VASP (rev-vdW-DF2) run on SiO2 (ATS topology) at T = 365 K and p = 8 bar, pure CF4 finished: barrier to molecular transport through the crystal = 1.62 RT
DFT (PBE) run on B2 YAu, (111) slab finished: work function Φ = 3.11 eV
Our DFT code (PBEsol) run on Si: silicon with 3 N added, in charge state +1, structure 8cc713 finished: energy relative to the starting structure = -2.84 eV
the study of a defect (r2SCAN+rVV10, against HSE06's band edges) run on Ba2AsI (space group R-3m, #166), H interstitial defect finished: mid-gap defect formation energy in the most favourable chemical-potential limit = 0.89 eV, ΔE_form(H_i, q = +1) at the VBM = -0.02 eV